Calculated properties

| compound | space group | case | functional | mean lattice thermal conductivity at 50 K by the Boltzmann equation in HSE06 [W/(m K)] | mean width of the phonons, as a share of their frequency, at 50 K by the Boltzmann equation in HSE06 [%] | share of the lattice thermal conductivity that is tunnelling between modes at 50 K by the Boltzmann equation in HSE06 [%] |
|---|---|---|---|---|---|---|
| ThB<sub>4</sub>O<sub>8</sub> | C2/c | temperature: 50 | Boltzmann equation in the hybrid HSE06 | 143.80 | 0.04 | 0.00 |